Nd2NiO4 (Cmce) / r2SCAN+U / density 7.44 g/cm³ / energy above competing phases 29 meV/atom
CuSe2O5 (copper(II) diselenite) (C2/c) / r2SCAN+rVV10 / density 4.62 g/cm³ / energy above competing phases -12 meV/atom / cohesive energy 3.79 eV/atom